tetragonal diplatinum silicide [I4/mmm]; RPBE (remark: not checked against measurements); Schottky defect formation energy per formula unit, non-interacting defects: 3.14 eV; energy to form two complementary antisites, unbound and far apart: 5.22 eV; formation energy of an Pt Frenkel pair (isolated vacancy and interstitial): 3.61 eV; formation energy of an Si Frenkel pair (isolated vacancy and interstitial): 3.81 eV
interstitial O at the RuAl(110)/Ti-terminated TiN(111) interface, one solute atom per 1.64 nm², matched at 13:21 surface cells, rotated by 11.3°, TiN strained by 1.7% and -1.2%; r²SCAN (remark: this method missed its lab check; an idealized interface, with no sites tried inside the TiN; the conductor would break within itself first); Δ(2γ_int) per solute atom in the Rice-Wang model, solute on the RuAl fracture surface (negative = embrittling): 0.09 eV; change in work of separation per unit area, solute on the RuAl fracture surface: 0.01 J/m2
α-cristobalite SiO2(101) surface with 4.9 single silanol groups per nm², band of the Si-O stretch of OH bonded to Si (mixed with the bend of OH bonded to Si; motion of the slab's own bonds; 2 modes per cell) at the reacting site before the step Mo(CO)6 → Mo(CO)5* + CO, 1.6 nm² cell; r2SCAN+rVV10 (remark: such values missed their lab check in r2SCAN+rVV10); lowest harmonic frequency in the band: 891 cm⁻¹; harmonic vibrational frequency of the band's highest mode: 916 cm⁻¹; harmonic frequency (E ⊥ surface): 915 cm⁻¹; harmonic frequency for in-plane polarization: 902 cm⁻¹
monoclinic (P21/c) Hf0.5Zr0.5O2 with W on 6.25% of the cation sites and compensating vacancies on 3.12% of the cation sites, stress-free, one quasi-random Zr15Hf14W2O64 cell; r2SCAN+rVV10 (remark: not checked against measurements); energy above the polar orthorhombic phase (Pca2_1): -30.8 meV per formula unit